With transition-state theory on rev-vdW-DF2//r2SCAN+rVV10, we obtain for MoCl5 adsorbed on a full inhibitor layer of FC6H4NH2 (bound by FC6H4NH2 + OH* → C6H5NF* + H2O; 3.6 per nm²), less one molecule per cell, on OH-terminated amorphous Al2O3 (7.2 OH nm⁻²) (10 Pa gas pressure, 1.11 nm² cell) (remark: not checked against measurements; one patch of a glass that a learned potential made; the slab has a lower form; with estimated vibrations) a log10 of the equilibrium fractional coverage by the intact molecule at 400 °C, ignoring reactions of -9.3.
Calculations on Co(CO)3(NO) adsorbed on bare (100) face of TiN (10 Pa gas pressure, 1.16 nm² cell) with transition-state theory on optB88-vdW//r2SCAN+rVV10 (remark: not checked against measurements; its electronic state is in doubt; the adsorbed molecule has a nearly broken bond) yield a log10 of the equilibrium fractional coverage by the intact molecule at 250 °C, ignoring reactions of 0.0.
Calculations on the reaction HfCl4 → HfCl3* + Cl* at a full inhibitor layer of pinacolborane (bound by HBpin + H* → BC6H12O2* + H2; 3.3 per nm²), less one molecule per cell, on OH-terminated amorphous HfO2 (6.7 OH nm⁻²) (10 Pa gas pressure, 1.19 nm² cell) with transition-state theory on rev-vdW-DF2//r2SCAN+rVV10 (remark: not checked against measurements; from a constrained structure, not a true saddle; one patch of a glass that a learned potential made; the product can fall back, so it assumes a further step that takes 1 s; the top may be a constrained point on the way into the layer; with estimated vibrations) yield a log10 of the net rate per site in s⁻¹ at 150 °C, ignoring competing reactions of -4.8, a log10 of the net rate per site in s⁻¹ at 250 °C, ignoring competing reactions of -6.5 and a log10 of the net rate per site in s⁻¹ at 350 °C, ignoring competing reactions of -7.6.
Calculations on the reaction Hf(NMe2)4 → C8H23HfN4* + H* (by C-H scission; Hf(NMe2)4 = tetrakis(dimethylamido)hafnium) at a full inhibitor layer of 1-octanethiol (bound by OctSH → C8H17S* + ½ H2; 5.7 per nm²) on clean Ru(0001) (10 Pa gas pressure, 1.57 nm² cell) with transition-state theory on optB88-vdW//r2SCAN+rVV10 (remark: not checked against measurements; a structure isn't fully relaxed; from a constrained structure, not a true saddle; the inhibitors move aside, over an unknown barrier; with estimated vibrations) yield an Arrhenius activation energy referenced to the adsorbed state at 250 °C of 6.07 eV, a log10 k_fwd (k_fwd in s⁻¹, adsorbed reactant) at 250 °C of -49.8 and a log10 of the reactive uptake coefficient at 250 °C of -63.2.
Calculations on the reaction Hf(NMe2)4 → Hf(NMe2)3* + NMe2* (Hf(NMe2)4 = tetrakis(dimethylamido)hafnium) at a full inhibitor layer of butanethiol (bound by BuSH → C4H9S* + H*; 4.4 per nm²), less one molecule per cell, on bare NiSi(010), in the setting Pnma, whose b is the shortest axis (1.13 nm² cell) with r2SCAN+rVV10 (remark: not checked against measurements; from a constrained structure, not a true saddle; the reference layer relaxed to a lower form; the slab has a lower form) yield an E_TS − E(separated reactants) of 3.04 eV and a change in transition-state energy on inhibition, inhibited minus uninhibited, most favourable site on each surface of 5.67 eV.
With r2SCAN+rVV10, we obtain for (cyclopentadienyl)trimethoxohafnium adsorbed on a full inhibitor layer of aniline (bound by aniline → C6H6N* + ½ H2; 5.4 per nm²) on bare Cu(111) (1.48 nm² cell) a nearest molecule-to-inhibitor H-H distance of 2.23 Å, a vertical position of the precursor's Hf atom relative to the topmost non-hydrogen atom of the unperturbed layer, positive above of 3.9 Å and a Bader charge of the adsorbate of -0.01 e.
With rev-vdW-DF2//r2SCAN+rVV10, we obtain for the reaction N-H* + Hf(NMe2)4 → N-Hf(NMe2)3* + HNMe2 (Hf(NMe2)4 = tetrakis(dimethylamido)hafnium) at a full inhibitor layer of pinacolborane (bound by HBpin + H* → BC6H12O2* + H2; 1.7 per nm²) on amorphous Si3N4 film surface with NH2 and NH site densities of 4.3 and 4.3 nm⁻², respectively (cell footprint 1.16 nm²) (remark: not checked against measurements; its edge-sharing tetrahedra may be unusually reactive; one patch of a glass that a learned potential made; the slab has a lower form) an E_TS − E(separated reactants) of 0.85 eV, an activation energy E_a referenced to the adsorbed state of 1.60 eV, a change in transition-state energy on inhibition, inhibited minus uninhibited, most favourable site on each surface of 1.49 eV, a reaction energy to the adsorbed products, relative to the separated reactants of 0.79 eV and a reaction energy including product desorption, relative to the separated reactants of 1.23 eV.
With r2SCAN+rVV10, we obtain for the reaction [C2F3O2]* + HfCp(NMe2)3 → NMe2* + [C2F3O2]Hf(C5H5)(NMe2)2 (HfCp(NMe2)3 = (cyclopentadienyl)tris(dimethylamido)hafnium) at a full inhibitor layer of CF3COOH (bound by CF3COOH + OH* → C2O2F3* + H2O; 3.4 per nm²), less one molecule per cell, on OH-terminated amorphous SiO2 (4.1 OH nm⁻²) (cell footprint 1.45 nm²) (remark: not checked against measurements; one patch of a glass that a learned potential made; the slab has a lower form) an E_TS − E(separated reactants) of 0.72 eV, an activation energy E_a referenced to the adsorbed state of 1.52 eV, a reaction energy to the adsorbed products, relative to the separated reactants of -1.50 eV and a reaction energy including product desorption, relative to the separated reactants of -0.82 eV.